DFT results

Within PBE, Sn7Si in P3m1 (-0.75% biaxial strain in the (10-10) plane) is found to have a strain energy per atom of 0.948 meV per atom and an average in-plane stress (σ_xx + σ_yy)/2 (tensile > 0) of -0.620 GPa.